Relaxed structures from a DFT study of these cases:
- N on O's site with added H near the interface of amorphous Al2O3 on amorphous InGaZn4O7
- N on O's site near the interface of amorphous Al2O3 on amorphous InGaZn4O7

They can include metastable forms and reference structures, such as a clean host or a free molecule. Learned potentials proposed many of the starting structures, and made any amorphous part.

A periodic cell (Al52Ga11HIn11NO154Zn44, charge +2), relaxed in r2SCAN:
274
Lattice="11 0 0 0 11 0 0 0 25.5228" pbc="T T T"
O 2.191 0.308 0.047
Al 3.63 1.344 0.061
Zn 3.58 4.375 0.057
Zn 0.564 1.326 0.188
O 5.526 3.888 0.181
O 8.573 7.758 0.197
Zn 2.324 6.909 0.297
Al 10.694 4.582 0.36
Zn 10.542 7.901 0.431
Zn 5.103 8.643 0.388
Ga 6.66 0.508 0.512
O 7.013 9.736 0.599
In 7.568 5.832 0.659
O 3.217 8.812 0.79
Zn 8.626 2.329 1.409
O 3.005 5.594 1.458
O 6.026 7.211 1.466
O 3.967 1.874 1.722
O 10.431 1.571 1.836
O 6.887 1.377 2.124
O 7.764 4.008 2.068
O 0.853 7.616 2.116
In 7.757 8.473 2.135
O 10.85 4.485 2.161
In 5.714 3.204 2.271
Zn 4.47 6.517 2.39
Zn 1.353 5.729 2.569
O 8.711 6.639 2.624
Zn 2.358 8.876 2.596
Zn 10.704 10.908 2.769
Ga 3.051 0.958 3.047
O 9.543 9.381 2.999
O 1.676 10.671 3.055
Zn 0.325 2.788 3.174
O 4.869 4.873 3.35
Zn 10.467 7.668 3.523
In 8.94 4.829 3.644
O 3.801 7.914 3.636
O 6.966 9.627 3.687
Zn 6.33 0.633 3.847
O 2.154 2.421 3.828
O 4.401 10.992 3.852
O 5.526 2.49 4.388
Zn 5.26 8.978 4.409
O 1.943 5.494 4.46
Ga 8.678 10.029 4.634
O 10.185 3.374 4.73
In 3.398 3.869 4.658
O 10.304 0.19 4.804
Zn 5.729 5.77 4.848
O 0.94 8.399 4.874
O 9.941 6.337 5.08
Zn 2.617 7.327 5.092
Zn 1.088 10.356 5.085
O 7.553 5.031 5.285
O 7.706 0.471 5.391
O 6.344 7.402 5.598
Zn 4.293 0.55 5.713
In 0.368 4.847 5.754
Zn 9.433 1.59 5.923
Ga 8.132 6.872 5.923
O 8.905 8.679 5.876
O 4.645 4.641 6.101
O 2.44 0.218 6.2
In 6.45 3.255 6.16
O 5.099 9.786 6.189
O 1.815 3.573 6.64
In 10.768 7.986 6.597
O 3.303 7.769 6.866
Zn 6.661 10.819 6.919
Zn 1.495 1.646 6.981
O 5.4 1.466 7.06
O 8.186 2.489 7.159
Zn 5.358 8.203 7.237
O 0.582 6.191 7.434
Zn 2.77 9.617 7.457
O 10.683 1.49 7.582
O 0.789 9.441 7.604
O 8.696 6.863 7.755
Zn 4.657 5.108 7.974
O 6.257 4.074 8.219
Zn 2.336 6.813 8.232
O 6.689 9.56 8.418
Ga 1.958 3.818 8.499
O 5.57 6.771 8.493
Zn 4.216 1.206 8.584
Zn 9.717 2.886 8.568
Zn 0.031 10.86 8.642
Zn 6.985 2.367 8.787
Zn 7.311 5.648 8.836
O 2.523 2.09 8.867
Zn 10.235 5.737 8.924
O 3.857 10.301 8.957
O 3.089 5.116 9.093
In 8.361 8.504 9.147
O 0.371 4.009 9.385
O 8.776 4.485 9.365
O 9.476 10.169 9.667
O 5.686 1.412 9.93
O 2.388 7.703 9.892
O 8.54 2.056 10.068
Zn 5.664 10.264 10.072
O 10.395 7.165 10.231
Zn 5.461 7.389 10.3
O 1.13 10.969 10.275
O 7.484 7.087 10.398
In 2.8 9.604 10.716
Ga 8.529 0.387 10.809
In 2.126 1.692 10.978
Ga 1.04 7.261 11.041
Ga 8.401 3.68 11.13
Zn 3.355 5.1 11.217
H 5.599 5.457 11.173
O 4.766 8.863 11.265
O 7.153 10.335 11.312
Ga 5.377 2.477 11.402
O 3.666 3.173 11.44
O 6.584 3.904 11.397
Zn 0.362 4.386 11.353
Zn 10.742 9.981 11.416
Zn 8.937 6.94 11.729
O 3.485 0.303 11.804
O 9.577 4.951 11.846
N 4.989 6.041 11.771
O 1.641 5.759 12.03
O 1.162 8.809 12.031
O 0.686 2.657 12.131
O 9.717 0.41 12.195
O 9.388 8.655 12.613
O 8.443 2.639 12.879
Zn 6.492 5.308 12.948
Zn 4.818 7.756 12.96
Zn 7.738 9.591 13.016
O 5.619 1.619 13.123
Ga 10.171 1.974 13.132
Al 4.111 0.511 13.416
O 8.039 6.25 13.64
Zn 10.991 8.579 13.692
Zn 9.694 5.27 13.804
O 3.061 7.488 13.822
Al 1.995 6.057 14.01
Ga 7.113 2.379 14.121
Zn 1.56 2.688 14.138
Zn 4.315 3.231 14.123
O 6.364 8.32 14.092
O 2.731 4.413 14.198
O 0.208 6.672 14.198
O 3.175 1.65 14.274
O 4.24 9.966 14.326
O 0.234 1.195 14.36
O 10.531 3.691 14.389
O 6.194 4.034 14.383
O 7.215 10.653 14.588
O 1.263 9.582 14.816
Al 2.887 8.871 14.914
Al 7.591 7.329 15.007
Al 5.797 9.766 15.26
Al 0.393 10.966 15.528
O 7.821 1.883 15.762
O 9.098 7.801 15.843
O 1.793 5.99 15.937
O 9.731 10.399 15.934
Al 8.149 0.172 15.973
O 4.339 5.673 16.008
Al 0.159 6.72 16.036
Al 10.761 3.757 16.118
Al 2.934 4.444 16.136
Al 5.902 4.761 16.101
O 1.496 3.238 16.246
O 4.58 3.231 16.173
O 6.793 6.374 16.22
O 5.337 0.144 16.555
O 10.109 5.398 16.575
O 3.208 8.374 16.569
O 6.439 8.899 16.685
O 0.915 0.527 17.033
O 7.41 4.149 17.003
Al 9.753 8.962 16.984
Al 4.842 1.766 17.122
O 0.354 8.187 17.065
O 9.857 2.848 17.255
Al 3.542 6.494 17.421
Al 1.627 1.987 17.532
Al 7.967 2.51 17.54
Al 8.584 5.34 17.57
O 7.758 0.033 17.722
Al 6.443 7.449 17.799
Al 1.945 8.643 17.82
O 3.289 1.519 17.944
O 3.046 4.737 17.92
Al 6.108 10.244 17.983
O 6.171 2.327 18.206
O 5.055 6.518 18.431
O 7.812 6.596 18.557
O 2.449 7.199 18.632
O 9.488 9.431 18.675
O 2.221 10.037 18.822
O 1.104 2.933 18.922
O 8.787 1.905 19.12
Al 10.211 3.063 19.123
O 9.202 4.574 19.117
O 5.972 8.805 19.061
O 5.106 0.127 19.327
Al 8.957 0.143 19.258
Al 3.344 0.33 19.258
Al 2.518 4.181 19.493
Al 5.76 3.093 19.727
O 3.956 3.109 20.101
O 6.477 4.687 20.063
O 1.147 5.29 20.075
Al 5.209 5.923 20.094
O 0.738 8.403 20.148
Al 10.009 8.5 20.074
Al 8.198 5.617 20.17
O 10.686 0.252 20.266
Al 2.031 6.959 20.34
Al 1.189 10.136 20.426
O 9.339 6.993 20.48
O 3.582 5.579 20.642
Al 5.048 8.643 20.574
O 7.761 10.793 20.562
O 2.46 0.41 20.793
Al 6.115 0.343 20.873
O 10.552 3.024 20.957
O 3.314 8.341 20.98
O 5.917 2.067 21.154
O 5.867 7.159 21.195
Al 0.581 4.364 21.436
Al 10.756 1.423 21.684
O 9.533 9.186 21.658
O 5.306 9.981 21.67
Al 4.268 2.633 21.852
O 8.381 5.545 22.044
O 2.199 3.763 22.063
O 1.839 6.636 22.149
Al 9.033 7.295 22.205
Al 8.411 10.479 22.238
O 0.962 10.063 22.365
O 9.242 1.124 22.529
Al 3.297 5.339 22.519
Al 2.364 0.314 22.585
O 3.972 1.148 22.777
O 4.725 4.086 22.823
Al 2.975 8.079 22.752
O 6.844 0.322 23.006
O 1.079 1.607 22.957
O 10.801 4.811 22.982
O 7.639 7.936 23.023
Al 5.979 7.225 23.094
O 4.215 6.839 23.17
O 10.437 7.493 23.3
O 7.562 3.38 23.413
Al 8.969 4.576 23.355
Al 10.624 9.313 23.383
Al 5.079 10.57 23.397
O 3.264 9.853 23.508
Al 7.909 1.66 23.555
Al 0.817 6.356 23.663
Al 1.654 3.26 23.786
O 8.972 9.948 23.91
Al 6.049 4.217 24.008
O 2.3 5.098 24.113
O 5.767 8.873 24.111
O 6.531 5.885 24.23
O 1.936 7.874 24.228
Al 7.711 8.891 24.568
O 3.027 2.727 24.774
Al 2.129 9.568 25.028
O 5.059 0.414 25.102
O 0.406 3.162 25.124
O 9.084 4.739 25.142
O 0.305 9.551 25.102
O 8.035 1.478 25.284
O 0.367 6.145 25.448

A periodic cell (Al52Ga11HIn11NO154Zn44, charge +2), relaxed in r2SCAN:
274
Lattice="11 0 0 0 11 0 0 0 25.5228" pbc="T T T"
O 2.201 0.312 0.036
Al 3.64 1.346 0.048
Zn 3.597 4.369 0.063
Zn 0.573 1.33 0.189
O 5.543 3.9 0.176
Zn 2.368 6.88 0.238
O 8.581 7.76 0.201
Al 10.704 4.59 0.35
Zn 10.554 7.905 0.441
Zn 5.108 8.65 0.375
Ga 6.667 0.511 0.507
O 7.018 9.737 0.599
In 7.573 5.834 0.653
O 3.219 8.803 0.776
Zn 8.628 2.338 1.405
O 3.006 5.598 1.454
O 6.023 7.212 1.453
O 3.971 1.883 1.709
O 10.429 1.572 1.827
O 6.89 1.373 2.123
O 7.766 4.013 2.066
O 10.853 4.49 2.146
O 0.823 7.628 2.131
In 7.741 8.469 2.143
In 5.722 3.206 2.271
Zn 4.468 6.53 2.387
Zn 1.343 5.747 2.55
O 8.706 6.637 2.631
Zn 2.345 8.869 2.573
Zn 10.662 10.91 2.764
Ga 3.044 0.96 3.023
O 9.517 9.377 3.019
O 1.658 10.676 3.019
Zn 0.315 2.803 3.164
O 4.874 4.885 3.339
Zn 10.443 7.662 3.539
O 3.78 7.914 3.634
In 8.915 4.835 3.662
O 6.939 9.595 3.71
Zn 6.311 0.628 3.841
O 2.145 2.42 3.81
O 4.381 10.996 3.845
O 5.521 2.499 4.375
Zn 5.227 8.977 4.439
O 1.919 5.49 4.451
In 3.39 3.873 4.621
O 10.172 3.385 4.717
Ga 8.652 10.011 4.658
O 10.282 0.179 4.808
Zn 5.723 5.775 4.852
O 0.928 8.412 4.888
Zn 1.088 10.372 5.011
O 9.908 6.351 5.121
Zn 2.603 7.315 5.09
O 7.536 5.027 5.307
O 7.676 0.459 5.39
Zn 4.247 0.545 5.706
O 6.328 7.389 5.654
In 0.346 4.851 5.754
Zn 9.411 1.571 5.936
O 8.886 8.678 5.934
Ga 8.111 6.863 5.994
O 4.613 4.644 6.078
O 2.388 0.203 6.188
In 6.43 3.251 6.163
O 5.005 9.758 6.221
O 1.769 3.559 6.646
In 10.769 8.021 6.61
O 3.275 7.705 6.876
Zn 6.603 10.803 6.882
O 5.364 1.464 7.041
Zn 1.452 1.633 6.979
O 8.185 2.503 7.168
Zn 5.335 8.149 7.273
O 0.512 6.189 7.449
Zn 2.804 9.597 7.406
O 10.654 1.435 7.603
O 0.846 9.32 7.757
Zn 4.585 5.072 7.947
O 8.577 6.85 7.862
O 6.18 4.035 8.214
Zn 2.241 6.8 8.223
O 6.678 9.584 8.387
Ga 1.898 3.801 8.504
Zn 4.195 1.248 8.573
Zn 9.682 2.876 8.572
O 5.503 6.724 8.609
Zn 0.034 10.813 8.643
Zn 6.977 2.376 8.792
O 2.485 2.086 8.888
Zn 7.167 5.625 8.945
Zn 10.147 5.738 8.937
O 3.799 10.349 8.932
O 3.036 5.089 9.103
In 8.24 8.497 9.217
O 0.283 3.976 9.346
O 8.672 4.509 9.411
O 9.464 10.125 9.679
O 5.695 1.38 9.932
O 2.617 7.62 9.93
Zn 5.676 10.296 9.975
O 8.528 2.038 10.088
O 10.533 7.091 10.273
Zn 4.669 7.151 10.266
O 1.095 10.955 10.31
O 7.487 7.27 10.719
In 2.828 9.64 10.712
Ga 8.508 0.35 10.775
In 2.11 1.668 10.995
Ga 1.189 7.183 11.049
O 4.847 8.889 11.067
Ga 8.357 3.678 11.157
Zn 0.346 4.351 11.316
Zn 3.43 4.978 11.311
Ga 5.398 2.443 11.417
O 6.534 3.917 11.372
Zn 10.748 9.916 11.4
O 7.178 10.241 11.36
O 3.674 3.1 11.456
O 3.483 0.297 11.831
Zn 9.111 6.926 11.785
O 9.585 4.904 11.854
O 1.664 5.654 12.013
N 4.801 6.217 12.017
O 1.263 8.784 11.951
O 0.644 2.619 12.115
Zn 6.377 8.285 12.1
O 9.63 0.337 12.252
H 4.241 6.773 12.69
O 9.605 8.659 12.658
Zn 6.378 5.363 12.806
O 8.426 2.618 12.885
O 5.62 1.608 13.138
Ga 10.157 1.963 13.147
Zn 8.281 9.947 13.188
Al 4.125 0.479 13.442
O 8.023 6.196 13.598
Zn 0.27 8.515 13.676
Zn 9.637 5.174 13.813
O 2.888 7.429 13.814
Al 1.937 5.987 14.038
O 6.68 8.467 14.004
Zn 4.322 3.209 14.138
Ga 7.106 2.39 14.152
Zn 1.563 2.631 14.162
O 2.709 4.353 14.204
O 0.154 6.597 14.164
O 0.253 1.128 14.315
O 3.191 1.615 14.311
O 6.184 4.061 14.335
O 4.34 9.934 14.318
O 10.517 3.625 14.416
O 7.301 10.83 14.583
O 1.395 9.603 14.832
Al 3.007 8.793 14.873
Al 7.678 7.315 14.953
Al 5.931 9.792 15.165
Al 0.443 10.936 15.524
O 7.862 1.963 15.803
O 1.71 5.917 15.936
O 9.178 7.735 15.854
O 9.746 10.384 15.905
Al 8.21 0.257 16.023
Al 5.905 4.799 16.048
O 4.307 5.662 15.99
Al 0.09 6.726 16.004
Al 10.778 3.756 16.14
Al 2.909 4.433 16.141
O 6.744 6.438 16.139
O 4.598 3.24 16.166
O 1.499 3.201 16.257
O 5.398 0.184 16.524
O 10.1 5.378 16.581
O 3.263 8.31 16.559
O 6.523 8.946 16.631
O 0.886 0.527 17.045
O 7.4 4.211 17
O 0.384 8.197 17.033
Al 9.777 8.96 16.977
Al 4.862 1.778 17.118
O 9.866 2.867 17.29
Al 3.556 6.5 17.414
Al 1.629 1.967 17.551
Al 7.967 2.574 17.569
Al 8.61 5.347 17.588
O 7.79 0.063 17.742
Al 6.449 7.47 17.736
Al 1.979 8.635 17.776
O 3.303 1.511 17.932
O 3.055 4.736 17.918
Al 6.133 10.265 17.941
O 6.183 2.362 18.209
O 5.077 6.519 18.399
O 7.816 6.62 18.517
O 2.455 7.198 18.623
O 9.508 9.444 18.662
O 2.245 10.023 18.798
O 1.119 2.931 18.936
O 5.954 8.816 19.001
O 8.785 1.932 19.148
Al 10.219 3.075 19.143
O 9.198 4.588 19.135
Al 3.366 0.317 19.241
O 5.132 0.142 19.304
Al 8.974 0.165 19.262
Al 2.526 4.185 19.492
Al 5.765 3.115 19.73
O 3.964 3.117 20.102
O 6.483 4.709 20.063
O 1.151 5.294 20.069
Al 5.215 5.945 20.07
Al 10.015 8.519 20.068
Al 8.185 5.641 20.168
O 0.741 8.405 20.151
O 10.703 0.263 20.257
Al 2.034 6.967 20.327
Al 1.207 10.134 20.408
O 9.315 7.023 20.464
Al 5.057 8.662 20.541
O 3.594 5.589 20.629
O 7.777 10.795 20.56
O 2.481 0.4 20.775
Al 6.132 0.355 20.853
O 10.563 3.033 20.969
O 3.325 8.352 20.962
O 5.931 2.078 21.15
O 5.88 7.183 21.168
Al 0.593 4.375 21.437
O 5.319 9.994 21.647
Al 10.769 1.425 21.684
O 9.547 9.201 21.657
Al 4.283 2.639 21.849
O 8.393 5.561 22.038
O 2.209 3.777 22.062
O 1.85 6.641 22.138
Al 9.04 7.311 22.197
Al 8.417 10.485 22.24
O 0.974 10.072 22.357
O 9.254 1.127 22.529
Al 3.31 5.349 22.509
Al 2.377 0.316 22.57
Al 2.987 8.09 22.733
O 3.983 1.153 22.768
O 4.736 4.094 22.815
O 1.099 1.613 22.946
O 6.854 0.329 23.002
O 10.811 4.826 22.979
O 7.648 7.952 23.015
Al 5.99 7.24 23.078
O 4.227 6.852 23.152
Al 8.978 4.588 23.348
O 10.444 7.502 23.288
O 7.574 3.39 23.404
Al 10.633 9.322 23.377
Al 5.092 10.577 23.382
O 3.278 9.858 23.495
Al 7.919 1.669 23.55
Al 0.821 6.368 23.65
Al 1.669 3.265 23.781
O 8.981 9.954 23.912
Al 6.06 4.229 23.999
O 2.321 5.114 24.112
O 5.776 8.883 24.101
O 6.54 5.898 24.216
O 1.944 7.884 24.207
Al 7.722 8.894 24.57
O 3.044 2.733 24.763
Al 2.137 9.57 25.017
O 5.068 0.416 25.093
O 0.42 3.167 25.116
O 9.093 4.747 25.135
O 0.314 9.553 25.097
O 8.037 1.488 25.28
O 0.382 6.154 25.439

A periodic cell (Al52Ga11HIn11NO154Zn44, charge +2), relaxed in r2SCAN:
274
Lattice="11 0 0 0 11 0 0 0 25.5228" pbc="T T T"
O 2.194 0.31 0.046
Al 3.633 1.346 0.06
Zn 3.587 4.376 0.057
Zn 0.564 1.325 0.184
O 5.532 3.889 0.178
O 8.576 7.759 0.196
Zn 2.328 6.906 0.291
Al 10.694 4.584 0.358
Zn 10.545 7.903 0.433
Zn 5.104 8.642 0.384
Ga 6.662 0.506 0.509
O 7.015 9.734 0.599
In 7.57 5.829 0.657
O 3.219 8.811 0.788
Zn 8.629 2.322 1.408
O 3.005 5.593 1.456
O 6.025 7.207 1.46
O 3.973 1.867 1.722
O 10.431 1.561 1.831
O 6.893 1.365 2.124
O 7.766 4 2.063
O 0.851 7.614 2.117
In 7.753 8.466 2.134
O 10.85 4.481 2.157
In 5.719 3.194 2.269
Zn 4.473 6.511 2.388
Zn 1.351 5.727 2.564
O 8.709 6.629 2.617
Zn 2.364 8.866 2.597
Zn 10.7 10.898 2.765
Ga 3.053 0.945 3.042
O 9.538 9.371 2.998
O 1.673 10.66 3.048
Zn 0.323 2.782 3.166
O 4.87 4.864 3.344
Zn 10.463 7.657 3.525
In 8.934 4.822 3.644
O 3.802 7.9 3.64
O 6.959 9.602 3.697
Zn 6.324 0.61 3.839
O 2.15 2.409 3.817
O 4.399 10.974 3.847
O 5.526 2.474 4.377
Zn 5.265 8.942 4.444
O 1.936 5.479 4.454
In 3.393 3.857 4.642
Ga 8.675 10.009 4.636
O 10.178 3.36 4.721
O 10.3 0.173 4.803
Zn 5.725 5.76 4.848
O 0.934 8.381 4.875
O 9.932 6.323 5.084
Zn 2.614 7.308 5.09
Zn 1.086 10.337 5.073
O 7.546 5.018 5.282
O 7.701 0.449 5.393
O 6.331 7.379 5.635
Zn 4.296 0.532 5.706
In 0.358 4.833 5.747
Zn 9.429 1.57 5.917
Ga 8.121 6.855 5.945
O 8.9 8.659 5.878
In 6.449 3.236 6.145
O 4.637 4.621 6.088
O 2.438 0.2 6.182
O 5.076 9.758 6.213
O 1.801 3.55 6.625
In 10.761 7.974 6.602
O 3.306 7.734 6.862
Zn 6.652 10.788 6.914
Zn 1.491 1.62 6.968
O 5.404 1.447 7.05
O 8.19 2.477 7.148
Zn 5.356 8.175 7.297
O 0.568 6.172 7.434
Zn 2.791 9.597 7.423
O 10.68 1.467 7.575
O 0.805 9.417 7.603
O 8.675 6.848 7.778
Zn 4.666 5.101 7.948
O 6.254 4.047 8.197
Zn 2.317 6.799 8.219
O 6.687 9.531 8.416
Ga 1.944 3.788 8.48
Zn 4.224 1.195 8.577
Zn 9.725 2.87 8.562
O 5.549 6.733 8.577
Zn 0.02 10.83 8.626
Zn 6.992 2.348 8.772
O 2.522 2.067 8.851
Zn 7.284 5.614 8.878
Zn 10.224 5.726 8.929
O 3.856 10.289 8.942
O 3.087 5.086 9.06
In 8.326 8.465 9.192
O 0.372 3.991 9.384
O 8.775 4.465 9.353
O 9.466 10.137 9.659
O 5.701 1.387 9.918
O 2.389 7.672 9.882
O 8.548 2.037 10.057
Zn 5.668 10.227 10.052
O 10.392 7.15 10.243
O 1.115 10.955 10.262
O 7.463 7.04 10.453
Zn 5.427 7.194 10.453
In 2.781 9.587 10.674
Ga 8.523 0.367 10.788
In 2.125 1.667 10.965
Ga 1.047 7.232 11.041
Ga 8.408 3.667 11.119
Zn 3.427 5.036 11.075
O 4.761 8.842 11.21
O 6.587 3.91 11.338
O 7.157 10.305 11.308
Ga 5.402 2.477 11.377
O 3.675 3.135 11.406
Zn 0.392 4.375 11.358
Zn 10.733 9.957 11.401
O 3.47 0.266 11.805
O 9.597 4.926 11.832
Zn 8.944 6.924 11.753
O 1.685 5.738 12.011
N 4.855 6.07 12.004
O 1.17 8.794 12.013
O 0.69 2.633 12.123
O 9.694 0.381 12.197
O 9.407 8.649 12.619
H 4.156 6.303 12.716
Zn 6.455 5.3 12.81
O 8.445 2.633 12.87
Zn 4.844 8.154 13.02
Zn 7.819 9.662 13.039
O 5.622 1.623 13.104
Ga 10.17 1.955 13.115
Al 4.115 0.527 13.398
O 8.018 6.223 13.604
Zn 0.021 8.581 13.679
Zn 9.671 5.241 13.789
O 3.056 7.511 13.833
Al 1.981 6.062 14.006
Ga 7.115 2.398 14.119
Zn 1.559 2.689 14.135
Zn 4.323 3.245 14.111
O 6.436 8.389 14.115
O 2.735 4.422 14.194
O 0.2 6.667 14.172
O 3.182 1.653 14.269
O 6.199 4.054 14.348
O 4.274 9.949 14.303
O 0.23 1.192 14.354
O 10.542 3.689 14.385
O 7.234 10.722 14.589
O 1.27 9.596 14.817
Al 2.878 8.874 14.943
Al 7.619 7.312 14.972
Al 5.842 9.814 15.285
Al 0.393 10.974 15.531
O 7.833 1.922 15.767
O 9.127 7.789 15.82
O 1.778 6 15.923
O 9.732 10.403 15.934
Al 8.173 0.217 15.983
O 4.337 5.691 16.003
Al 0.137 6.734 16.014
Al 10.766 3.765 16.114
Al 2.935 4.461 16.128
Al 5.908 4.787 16.067
O 1.502 3.246 16.24
O 4.588 3.248 16.159
O 6.79 6.406 16.201
O 5.341 0.164 16.553
O 10.108 5.403 16.568
O 3.212 8.39 16.588
O 6.468 8.937 16.703
O 0.917 0.538 17.032
O 7.408 4.177 16.995
Al 9.751 8.962 16.977
Al 4.846 1.791 17.119
O 0.354 8.194 17.061
O 9.862 2.861 17.258
Al 3.552 6.502 17.427
Al 1.631 1.996 17.527
Al 7.966 2.538 17.545
Al 8.591 5.352 17.568
O 7.764 0.069 17.725
Al 6.45 7.469 17.791
Al 1.938 8.646 17.835
O 3.295 1.531 17.939
O 3.049 4.747 17.913
Al 6.119 10.268 17.997
O 6.173 2.349 18.205
O 5.064 6.536 18.43
O 7.819 6.612 18.547
O 2.451 7.199 18.634
O 9.481 9.441 18.667
O 2.228 10.046 18.824
O 1.11 2.943 18.918
O 8.789 1.927 19.127
Al 10.217 3.076 19.123
O 9.204 4.587 19.114
O 5.972 8.821 19.064
O 5.112 0.148 19.33
Al 8.96 0.162 19.258
Al 3.348 0.344 19.257
Al 2.519 4.188 19.483
Al 5.76 3.107 19.729
O 3.955 3.12 20.097
O 6.481 4.701 20.061
O 1.151 5.294 20.076
Al 5.213 5.936 20.092
O 0.738 8.413 20.134
Al 10.008 8.513 20.067
Al 8.2 5.629 20.166
O 10.687 0.261 20.262
Al 2.035 6.962 20.341
Al 1.194 10.145 20.422
O 9.338 7.006 20.475
O 3.586 5.589 20.641
Al 5.047 8.653 20.574
O 7.763 10.805 20.559
O 2.46 0.423 20.791
Al 6.118 0.357 20.884
O 10.56 3.031 20.956
O 3.313 8.349 20.981
O 5.915 2.082 21.157
O 5.868 7.17 21.195
Al 0.59 4.368 21.438
Al 10.759 1.429 21.683
O 9.536 9.195 21.655
O 5.303 9.991 21.669
Al 4.261 2.643 21.851
O 8.387 5.552 22.039
O 2.207 3.765 22.066
O 1.84 6.641 22.149
Al 9.037 7.303 22.201
Al 8.414 10.487 22.235
O 0.965 10.068 22.36
O 9.245 1.13 22.527
Al 3.301 5.346 22.519
Al 2.365 0.32 22.584
O 3.972 1.156 22.777
O 4.726 4.094 22.822
Al 2.976 8.085 22.752
O 6.844 0.331 22.997
O 1.08 1.611 22.958
O 10.806 4.816 22.981
O 7.643 7.941 23.022
Al 5.982 7.231 23.092
O 4.217 6.847 23.17
O 10.439 7.499 23.296
O 7.566 3.387 23.408
Al 8.972 4.582 23.35
Al 10.626 9.319 23.381
Al 5.078 10.575 23.396
O 3.265 9.858 23.508
Al 7.91 1.667 23.551
Al 0.818 6.361 23.662
Al 1.657 3.264 23.789
O 8.973 9.954 23.908
Al 6.052 4.222 24.004
O 2.304 5.104 24.113
O 5.769 8.879 24.108
O 6.533 5.89 24.226
O 1.936 7.878 24.227
Al 7.715 8.892 24.567
O 3.03 2.73 24.776
Al 2.131 9.57 25.03
O 5.061 0.416 25.098
O 0.407 3.163 25.124
O 9.087 4.742 25.137
O 0.306 9.556 25.1
O 8.033 1.481 25.28
O 0.368 6.148 25.445
